Computed values

C₆H₅N₃ (P2₁/m)
functional: r2SCAN+rVV10
mean Bader basin volume (C): 10.7 Å³
mean Bader basin volume (H): 4.6 Å³
mean Bader basin volume (N): 16.0 Å³

Sb2Se3 (R-3c)
functional: r2SCAN+rVV10
mean Bader basin volume (Sb): 23.5 Å³
mean Bader basin volume (Se): 33.8 Å³

intermetallic BaIrAgGa₂ (P4/mmm)
functional: DFT (r2SCAN)
mean Bader basin volume (Ba): 27.9 Å³
mean Bader basin volume (Ir): 25.5 Å³
mean Bader basin volume (Ag): 25.5 Å³
mean Bader basin volume (Ga): 21.4 Å³

ordered Hf₁.₅Zr₀.₅Ag (P4mm)
functional: DFT (r2SCAN)
mean Bader basin volume (Hf): 18.8 Å³
mean Bader basin volume (Zr): 18.1 Å³
mean Bader basin volume (Ag): 23.5 Å³

strontium platinum antimonide (SrPt₄Sb₆) (C2/c)
functional: DFT (r2SCAN)
mean Bader basin volume (Sr): 20.3 Å³
mean Bader basin volume (Pt): 26.5 Å³
mean Bader basin volume (Sb): 24.0 Å³

TaFe2Zn (Fm-3m)
functional: DFT (r2SCAN)
mean Bader basin volume (Ta): 15.0 Å³
mean Bader basin volume (Fe): 13.1 Å³
mean Bader basin volume (Zn): 12.5 Å³

hafnium copper silicide (HfCu₄Si₂) (P4₂/mnm)
functional: DFT (r2SCAN)
mean Bader basin volume (Hf): 14.1 Å³
mean Bader basin volume (Cu): 12.1 Å³
mean Bader basin volume (Si): 15.3 Å³

iron tantalum selenide (FeTa₂Se₆) (C2/m)
functional: r2SCAN+rVV10
mean Bader basin volume (Fe): 13.4 Å³
mean Bader basin volume (Ta): 13.2 Å³
mean Bader basin volume (Se): 26.4 Å³